Calculated properties

r2SCAN gives Dy<sub>2</sub>PdGeO<sub>6</sub> [P-4m2] (remark: 4f moments left out) a magnetization M of 0.00 Bohr magnetons per atom.

r2SCAN+rVV10 predicts that BaCu<sub>2</sub>S<sub>2</sub> [P-3m1] has a magnetization M of 0.00 Bohr magnetons per atom.